Calculated properties

Li4Nb3Mn3Te2O16 [Cm], -1.2% uniaxial strain along [010]
functional: PET-OMat-S (machine-learned potential)
remark: not the ground state
strain energy E_s: 0.795 meV per atom
axial stress under uniaxial loading (tensile positive): -1.666 GPa

K2RbBiCl6 [Fm-3m, no. 225]
functional: DFT-PBEsol
average volume per atom: 36.9 A^3/atom